We ran HSE06 on the (102) Ca₄CN₄ surface [Pnma] (top layer N (out of CaN₂), then C (out of CaC), Ca (out of CaC), CaN, CaCN₂, CaN (out of CaN₂) and N, from the bulk band edges) and found that its electron affinity is 1.3 eV. We ran r2SCAN+rVV10 on the (11-1) surface of Ba3Al2Se6 [C2/c] (ending in Se over Ba, from the bulk band edges) and found that its ionization potential is 5.1 eV. We ran r2SCAN with HSE06 band edges on a Pm-for-Mg substitution in ordered MgSiAs₀.₅P₁.₅ [C2] (in the growth that favours it most) and found that its formation energy with Fermi level in mid gap is 1.76 eV. When C on O's site next to Si on In's site in bixbyite In2O3 [Ia-3] is calculated with PBE0 (remark: C_O–Si_In(+5) has rearranged away from the named sites; C_O–Si_In(+5) may not be converged; C_O–Si_In(+4) has rearranged away from the named sites), the transition level above valence band (+5/+4) is 2.31 eV. When the (001) ordered Mg₀.₂Hg₀.₄Cd₀.₄Se surface [I4̄m2] (top layer a half layer of Hg, then Se and Cd, from the bulk band edges) is calculated with r2SCAN+rVV10, the ionization potential is 5.6 eV. We ran HSE06 on Cl on O's site in HfV2O7 [Pa-3] (site 24d at 0.06 0.7 0.41) (remark: further charges may be stable) and found that its transition level above valence band (+1/0) is 2.91 eV and its transition level below conduction band (+1/0) is 1.23 eV. When a statistically disordered mixed crystal of ZnSe₀.₈₉₁S₀.₁₀₉ [F4̄3m] is calculated with HSE06, the theoretical band gap is 2.5 eV. When F on S's site in Th2S5 [Pbcn] (site 4c at 0 0.75 0.25, in the growth that favours it most) is calculated with r2SCAN with HSE06 band edges (remark: further charges may be stable), the formation energy with Fermi level in mid gap is 1.56 eV. When interstitial H in GaSe2 [P1] (in the growth that favours it most) is calculated with r2SCAN+rVV10 with HSE06 band edges, the formation energy with Fermi level at valence band top (charge +1) is 0.43 eV, the formation energy with Fermi level at valence band top (charge 0) is 1.16 eV and the formation energy with Fermi level at valence band top (charge -1) is 2.30 eV. When the (11-20) surface of YMo6Se8 [R-3] (ending in half a plane of Se over half a plane of Se and Mo) is calculated with r2SCAN, the outer atoms move out from slab middle (Se) is 0.05 Å. When the (110) ReO3-type ScF₃ surface (top layer a half layer of F, then ScF, from the bulk band edges) is calculated with HSE06, the electron affinity is 4.2 eV. We ran r2SCAN+rVV10 on the (001) chalcopyrite SnMgSb₂ surface (top layer a half layer of Sb, then MgSn, from the bulk band edges) and found that its electron affinity is 4.2 eV. When In2TeSe [P-6m2] is calculated with r2SCAN+rVV10, the formation energy is -0.5 eV/atom. When a Sn monovacancy in SnGa₂MgAs₄ [I4̄2m] (in the growth that favours it most) is calculated with r2SCAN+rVV10 with HSE06 band edges (remark: further charges may be stable), the formation energy with Fermi level at valence band top (charge +2) is 1.68 eV, the formation energy with Fermi level at valence band top (charge +1) is 2.32 eV, the formation energy with Fermi level at valence band top (charge 0) is 2.73 eV, the formation energy with Fermi level at valence band top (charge -1) is 3.54 eV, the formation energy with Fermi level at valence band top (charge -2) is 4.50 eV and the formation energy with Fermi level at valence band top (charge -3) is 5.89 eV. We ran r2SCAN with HSE06 band edges on O vacancy in Ba2TiSnO6 [Fm-3m] (in the growth that favours it most) (remark: further charges may be stable) and found that its formation energy with Fermi level at valence band top (charge +2) is -3.86 eV, its formation energy with Fermi level at valence band top (charge +1) is -1.17 eV and its formation energy with Fermi level at valence band top (charge 0) is 1.38 eV. We ran HSE06 on a learned potential's paths on Ca vacancy migration in Ga₂Ca₃O₆ [I4/mmm] (ion charge: 2, path: the easiest) and found that its migration barrier is 0.46 eV. We ran r2SCAN with HSE06 band edges on a P-for-Si substitution in Bi₂SiO₅ [Cmc2₁] and found that its transition level above valence band (+1/-1) is 3.75 eV and its transition level below conduction band (+1/-1) is 0.27 eV. When a Bi self-interstitial in Bi₂O₆Se [Ccce] is calculated with r2SCAN with HSE06 band edges, the transition level above valence band (+3/+1) is 2.52 eV and the transition level below conduction band (+3/+1) is 1.01 eV. When an arsenic–aluminum divacancy in AlAs is calculated with r2SCAN, the transition level above valence band (+2/+1) is 0.07 eV, the transition level above valence band (+1/0) is 0.40 eV and the transition level above valence band (0/-2) is 0.94 eV. We ran r2SCAN+rVV10 with HSE06 band edges on a Br-for-Se substitution in GeAsSe [Pnna] (in the growth that favours it most) (remark: further charges may be stable) and found that its formation energy with Fermi level in mid gap is 1.14 eV. We ran CCSD(T) embedded in RPA+ on Be migration by the interstitial mechanism in SiC (4H, charge +2) (remark: this method missed its lab check) and found that its migration barrier (within the (0 0 1) plane) is 2.00 eV. We ran r2SCAN+rVV10 on YSeBr [Pmmn] and found that its layer thickness between outermost nuclei is 6.17 Å, its layer spacing in the crystal is 7.94 Å and its shortest contact between layers is 3.92 Å. When Li on Be's site in CdBeTe2 [I-42d] is calculated with r2SCAN+rVV10 with HSE06 band edges, the unpaired electrons (charge 0) is 1 and the unpaired electrons (charge -1) is 0.00. When InSb₃S₆ [Cmc2₁] is calculated with r2SCAN+rVV10, the exfoliation energy is 24.6 meV/Å², the exfoliation energy is 92 meV/atom, the exfoliation energy without relaxing the layer is 29.8 meV/Å² and the layer ionisation energy is 6.11 eV.